Compound & Space group & Case & Functional & Result \\
\hline
alpha-quartz silica & #154 & complex of P replacing Si and B replacing Si, charge +1, spin 1/2, about C1 symmetry, nucleus: B with 4 O at 1.39 to 1.51 Å, part of the defect, 1.47 Å from the atom with the most spin & HSE06 hybrid DFT & boron-11 quadrupole coupling constant (QCC) -1.15 MHz; asymmetry of the EFG tensor 0.15; integrated spin magnetization in the atom's Voronoi volume -0.018 electrons; PAW-sphere s spin population of the atom -0.004 electrons; atomic p spin population ρp (PAW sphere) -0.014 electrons \\
h-boron nitride & #194 & B vacancy, at the measured lattice, charge -1, spin 1, about D3h symmetry, nucleus: B with 3 N at 1.43 to 1.45 Å, 3.81 Å from the atom with the most spin, mean of 3 alike & r2SCAN on HSE06 geometries & boron-11 quadrupole coupling constant (QCC) 3.72 MHz; integrated spin magnetization in the atom's Voronoi volume -0.002 electrons \\